{"formula": "ErRuIr", "sg": "#74", "xc": "r²SCAN", "remark": "4f moments left out", "magnetic moment [μ_B/atom]": 0.09}
{"formula": "cubic TiN(100)/tetragonal Ta2B(001) interface", "xc": "r2SCAN+rVV10", "work of separation (WoS) [J/m2]": 3.39, "shortest nearest-neighbour distance across the interface [Å]": 2.28, "work function difference (TiN minus Ta2B) [eV]": -2.25}